{"compound": "AgZrF₆", "space_group": "P-1, No. 2", "method": "r2SCAN", "effective mass m_n* for electrons 6° away from the c axis [m₀]": 13, "electron effective mass at 7° from the a axis [m₀]": 29}
{"compound": "CsHIF", "space_group": "Cm", "method": "HSE06", "theoretical min. direct gap [eV]": 5.28, "theoretical E_gap with SO coupling [eV]": 5.00, "theoretical SOC-corrected minimum direct gap [eV]": 5.00}
{"compound": "HfMnFe₄", "space_group": "F-43m, No. 216", "method": "r2SCAN", "interband ε_2 at 0.5 eV": 80, "interband ε_2 at 0.75 eV": 59, "interband ε_2 at 1 eV": 50, "interband ε_2 at 1.25 eV": 37, "interband ε_2 at 1.5 eV": 30, "interband ε_2 at 2 eV": 29}
{"compound": "SrBi₂InO₆", "space_group": "R3, No. 146", "method": "r2SCAN", "worst-axis ρ_0λ [×10⁻¹⁶ Ω m²]": 135, "spin polarization P of the electric current [%]": -22}
{"compound": "La2ScHfP4", "space_group": "P2/m", "method": "r2SCAN", "bandwidth of hyperbolic dispersion [eV]": 0.00, "mean interband ε″ (800–2500 nm)": 2.7}
{"compound": "Ti5AlGe3", "space_group": "P63/mcm", "method": "r2SCAN", "d ln μ/d ln V of the magnetic moment μ": 3.39, "bulk modulus −V(∂P/∂V) [GPa]": 135}
{"compound": "AgCrO3F", "space_group": "C2/m", "method": "r2SCAN", "F 2p orbital occupancy per atom": 5.5, "F 2p-band center vs. VBM (occupied states) [eV]": -4.77}
{"compound": "Cs₂PbO₃", "space_group": "Cmcm, No. 63", "method": "r2SCAN", "11 component of the elastic stiffness tensor in Voigt notation [GPa]": 72.0, "12 component of the elastic stiffness tensor in Voigt notation [GPa]": 28.4, "13 component of the elastic stiffness tensor in Voigt notation [GPa]": 15.4, "22 component of the elastic stiffness tensor in Voigt notation [GPa]": 66.2, "23 component of the elastic stiffness tensor in Voigt notation [GPa]": 28.8, "33 component of the elastic stiffness tensor in Voigt notation [GPa]": 97.2}
{"compound": "NiZrF₆", "space_group": "Fm-3m, No. 225", "method": "HSE06", "maximum absolute site-projected moment within Ni spheres [Bohr magnetons]": 1.78}
{"compound": "PdCu₂AgAu", "space_group": "C2/m, No. 12", "method": "r2SCAN", "real permittivity ε′ at 633 nm": -8.8, "ε″(633 nm)": 13}
{"compound": "PtCu₂Au", "space_group": "Pmmm, No. 47", "method": "r2SCAN", "interband ε_2 at 0.5 eV": 38, "interband ε_2 at 0.75 eV": 25, "interband ε_2 at 1 eV": 22, "interband ε_2 at 1.25 eV": 22, "interband ε_2 at 1.5 eV": 23, "interband ε_2 at 2 eV": 20}
{"compound": "La₄MgIn₃", "space_group": "I4/mmm, No. 139", "method": "r2SCAN", "mean atomic volume [A^3/atom]": 31.1}